First-principles data

* wurtzite gallium mononitride (space group P63mc), Na interstitial, q = +1: HSE06 Na–Ga distance (4th to 6th nearest Ga atoms) 2.55 Å, Na–Ga stretching force constant for the 4th to 6th nearest Ga atoms 3.8 eV/Å²